Computed values

Crystal  Case  Method  Remark  Result
amorphous In-Ga-Zn oxide (In:Ga:Zn = 3:2:1)  O atom (bonded to 1 In, 1 Ga and 1 Zn; 3.27 Å from the defect) at interstitial H (charge -1; as a hydroxyl; nearest metals Zn at 2.5 Å, Ga at 2.5 Å, In at 2.7 Å, In at 2.8 Å and Ga at 3.0 Å)  HSE06 on r2SCAN geometries  such values missed their lab check; a learned potential made the glass; metals trap two of the electrons, and in HSE06 such forms are almost never as stable as charge +1  C_Q (e²qQ/h) of ¹⁷O 4.57 MHz
amorphous InGaZnO4 of low density (5.24 g/cm³)  O atom (bonded to 1 Ga and 2 Zn at 1.83 to 1.97 Å), defect-free, quenched sample 6  HSE06 on r2SCAN geometries  such values missed their lab check; a learned potential made the glass  C_Q (e²qQ/h) of ¹⁷O 5.35 MHz
a-GaZnO (Ga:Zn = 1:5)  O atom (bonded to 4 Zn; 3.16 Å from the defect) at an O vacancy (charge 0; the missing O was bonded to 1 Ga and 2 Zn; nearest metals Ga at 1.6 Å, Zn at 1.6 Å, Zn at 1.7 Å, Zn at 3.2 Å and Ga at 3.3 Å)  r2SCAN  such values missed their lab check; a learned potential made the glass  C_Q (e²qQ/h) of ¹⁷O 2.85 MHz; η_Q 0.87
amorphous In-Ga-Zn oxide (In:Ga:Zn = 2:2:1)  O atom (bonded to 1 In, 1 Ga and 1 Zn at 1.86 to 2.09 Å), defect-free, quenched sample 6  LAK on r2SCAN geometries  such values missed their lab check; a learned potential made the glass  C_Q (e²qQ/h) of ¹⁷O 2.59 MHz
a-InGaZnO (In:Ga:Zn = 4:2:3)  O atom (of a hydroxyl; neighbours In at 2.20 Å (which has 5 O), In at 2.23 Å (6 O), Zn at 2.31 Å (3 O); H at 0.981 Å; 0.98 Å from the defect) at interstitial H (charge -1; as a hydroxyl; nearest metals Zn at 2.6 Å, In at 2.6 Å, In at 2.7 Å, Ga at 2.8 Å and Ga at 3.1 Å)  HSE06 on r2SCAN geometries  such values missed their lab check; a learned potential made the glass; it may ionize in a larger cell; metals trap two of the electrons, and in HSE06 such forms are almost never as stable as charge +1  C_Q (e²qQ/h) of ¹⁷O -5.27 MHz; η_Q 0.47
a-InGaZnO (In:Ga:Zn = 1:1:4)  O atom (bonded to 2 In and 2 Zn at 1.96 to 2.19 Å), defect-free, quenched sample 3  LAK on r2SCAN geometries  such values missed their lab check; a learned potential made the glass  C_Q (e²qQ/h) of ¹⁷O -2.39 MHz
a-InGaZnO (In:Ga:Zn = 5:1:6)  O atom (bonded to 1 In and 3 Zn; 3.67 Å from the defect) at interstitial H (charge +1; as a hydroxyl; nearest metals Zn at 2.5 Å, Zn at 2.6 Å, In at 2.6 Å, In at 2.6 Å and In at 2.8 Å)  LAK on r2SCAN geometries  such values missed their lab check; a learned potential made the glass  C_Q (e²qQ/h) of ¹⁷O -3.55 MHz
a-InGaZnO (In:Ga:Zn = 1:3:2)  O atom (bonded to 1 In, 2 Ga and 1 Zn at 1.94 to 2.09 Å), defect-free, quenched sample 7  r2SCAN  such values missed their lab check; a learned potential made the glass  C_Q (e²qQ/h) of ¹⁷O 1.69 MHz; η_Q 0.21
a-InGaZnO (In:Ga:Zn = 2:3:1)  O atom (bonded to 1 In and 2 Ga at 1.85 to 2.14 Å) (the lower in coupling of 2 such), defect-free, quenched sample 2  r2SCAN  such values missed their lab check; a learned potential made the glass  C_Q (e²qQ/h) of ¹⁷O 3.46 MHz; η_Q 0.74
amorphous Ga-Zn oxide (Ga:Zn = 1:2)  O atom (bonded to 1 Ga and 3 Zn at 1.87 to 2.01 Å), defect-free, quenched sample 2  LAK on r2SCAN geometries  such values missed their lab check; a learned potential made the glass  C_Q (e²qQ/h) of ¹⁷O 1.12 MHz
a-InGaZnO (In:Ga:Zn = 3:1:2)  O atom (bonded to 2 In and 1 Zn at 1.91 to 2.12 Å), defect-free, quenched sample 3  r2SCAN  such values missed their lab check; a learned potential made the glass; the sign means little, as η is near 1  C_Q (e²qQ/h) of ¹⁷O 3.05 MHz; η_Q 1
a-InGaO (In:Ga = 3:1)  O atom (bonded to 1 In and 2 Ga; 3.01 Å from the defect) at an O vacancy holding one H (charge +1; as H on metal; the missing O was bonded to 1 In and 2 Ga; nearest metals Ga at 2.1 Å, In at 2.3 Å, Ga at 2.7 Å, Ga at 3.3 Å and In at 3.5 Å)  HSE06 on r2SCAN geometries  such values missed their lab check; a learned potential made the glass  C_Q (e²qQ/h) of ¹⁷O 3.67 MHz
a-InGaO (In:Ga = 1:2)  O atom (bonded to 1 In and 3 Ga at 1.91 to 2.36 Å), defect-free, quenched sample 1  r2SCAN with semicore states  such values missed their lab check; a learned potential made the glass  C_Q (e²qQ/h) of ¹⁷O 4.83 MHz
a-GaZnO (Ga:Zn = 5:1)  O atom (bonded to 3 Ga; 3.55 Å from the defect) at interstitial H (charge +1; as a hydroxyl; nearest metals Ga at 2.4 Å, Zn at 2.4 Å, Ga at 2.6 Å, Ga at 3.1 Å and Ga at 3.2 Å)  LAK on r2SCAN geometries  such values missed their lab check; a learned potential made the glass  C_Q (e²qQ/h) of ¹⁷O 5.76 MHz
a-InZnO (In:Zn = 2:1)  O atom (bonded to 2 In and 2 Zn; 2.78 Å from the defect) at an O vacancy holding two H (charge +2; as one H on metal and a hydroxyl; the missing O was bonded to 2 In and 2 Zn; nearest metals In at 2.0 Å, Zn at 2.1 Å, In at 2.7 Å, Zn at 3.3 Å and Zn at 3.4 Å)  HSE06 on r2SCAN geometries  such values missed their lab check; a learned potential made the glass  C_Q (e²qQ/h) of ¹⁷O -2.27 MHz
a-InZnO (In:Zn = 1:5)  O atom (bonded to 1 In and 3 Zn; 2.33 Å from the defect) at interstitial H (charge -1; as H on metal; nearest metals Zn at 1.6 Å, Zn at 1.7 Å, Zn at 2.7 Å, Zn at 2.8 Å and In at 2.8 Å)  HSE06 on r2SCAN geometries  such values missed their lab check; a learned potential made the glass; usually not the lowest form at this charge  C_Q (e²qQ/h) of ¹⁷O -2.88 MHz
a-InGaZnO (In:Ga:Zn = 1:3:6)  O atom (bonded to 2 Ga and 1 Zn; 2.03 Å from the defect) at an O vacancy (charge +2; the missing O was bonded to 1 Ga and 2 Zn; nearest metals Ga at 1.8 Å, Zn at 2.6 Å, Zn at 3.0 Å, Zn at 3.3 Å and Zn at 3.5 Å)  HSE06 on r2SCAN geometries  such values missed their lab check; a learned potential made the glass; includes a lasting rearrangement of the glass  C_Q (e²qQ/h) of ¹⁷O -5.66 MHz
amorphous In-Ga-Zn oxide (In:Ga:Zn = 2:1:1)  O atom (bonded to 1 In, 1 Ga and 2 Zn; 2.75 Å from the defect) at interstitial H (charge -1; as H on metal; nearest metals Zn at 1.6 Å, Zn at 1.7 Å, In at 2.6 Å, Ga at 2.9 Å and Zn at 3.2 Å)  HSE06 on r2SCAN geometries  such values missed their lab check; a learned potential made the glass; usually not the lowest form at this charge; includes a lasting rearrangement of the glass; the sign means little, as η is near 1  C_Q (e²qQ/h) of ¹⁷O -1.97 MHz
a-InGaO (In:Ga = 1:1)  O atom (bonded to 4 In at 2.14 to 2.27 Å), defect-free, quenched sample 3  HSE06 on r2SCAN geometries  such values missed their lab check; a learned potential made the glass  C_Q (e²qQ/h) of ¹⁷O 2.09 MHz
amorphous In-Zn oxide (In:Zn = 5:1)  O atom (bonded to 3 In; 2.81 Å from the defect) at interstitial H (charge +1; as a hydroxyl; nearest metals Zn at 2.6 Å, In at 2.7 Å, Zn at 2.8 Å, In at 2.9 Å and In at 3.2 Å)  r2SCAN  such values missed their lab check; a learned potential made the glass  C_Q (e²qQ/h) of ¹⁷O 4.75 MHz; η_Q 0.24
amorphous In2O3  O atom (bonded to 3 In; 2.70 Å from the defect) at interstitial H (charge +1; as a hydroxyl; nearest metals In at 2.6 Å, In at 2.6 Å, In at 2.9 Å, In at 3.0 Å and In at 3.2 Å)  LAK on r2SCAN geometries  such values missed their lab check; a learned potential made the glass  C_Q (e²qQ/h) of ¹⁷O 4.03 MHz
amorphous Ga2O3  O atom (bonded to 3 Ga; 2.65 Å from the defect) at interstitial H (charge -1; as a hydroxyl; nearest metals Ga at 2.5 Å, Ga at 2.5 Å, Ga at 2.8 Å, Ga at 3.0 Å and Ga at 3.0 Å)  LAK on r2SCAN geometries  such values missed their lab check; a learned potential made the glass; metals trap two of the electrons, and in HSE06 such forms are almost never as stable as charge +1; includes a lasting rearrangement of the glass  C_Q (e²qQ/h) of ¹⁷O 4.25 MHz
a-InGaZnO (In:Ga:Zn = 4:1:1)  O atom (bonded to 4 In at 2.11 to 2.33 Å), defect-free, quenched sample 3  LAK on r2SCAN geometries  such values missed their lab check; a learned potential made the glass  C_Q (e²qQ/h) of ¹⁷O -1.62 MHz
amorphous In-Ga-Zn oxide (In:Ga:Zn = 1:2:1)  O atom (bonded to 1 In and 2 Ga at 1.89 to 2.13 Å), defect-free, quenched sample 4  LAK on r2SCAN geometries  such values missed their lab check; a learned potential made the glass  C_Q (e²qQ/h) of ¹⁷O 5.49 MHz